Simulation summary

At the r²SCAN+rVV10 level, polar orthorhombic (Pca21) Hf₀.₅Zr₀.₅O₂ with Sc on 6.25% of the cation sites and Cl on 3.12% of the anion sites (stress-free, one quasi-random Hf15Zr15Sc2O62Cl2 cell) shows a mean Born effective charge of Sc of 3.92 e, a mean Born effective charge of Hf of 5.25 e, a mean Born effective charge of Zr of 5.31 e, a mean Born effective charge of O of -2.64 e and a mean Born effective charge of Cl of -1.16 e. At the r²SCAN+rVV10 level, P42/nmc-phase ZrO₂ whose cation sites are 12.5% Sc and whose O sites are 3.12% vacant, the vacancies compensating the dopant (clamped to the polar phase's (001) plane at +2% biaxial strain, in its own lowest orientation, one quasi-random Zr28Sc4O62 cell) (remark: the tetragonal cell is distorted, and is tetragonal only on average) shows a mean Born effective charge of Sc of 3.81 e, a mean Born effective charge of Zr of 5.17 e and a mean Born effective charge of O of -2.58 e.